PET-OMat-S (machine-learned potential) gives FeSbTe in P21/c, No. 14 a volume of 21 Å³ per atom.
PET-OMat-S (machine-learned potential) predicts that Cu2FeAlO4 in P-3m1, No. 164 (+2% biaxial strain in the (10-10) plane) has a volume of 11 Å³ per atom.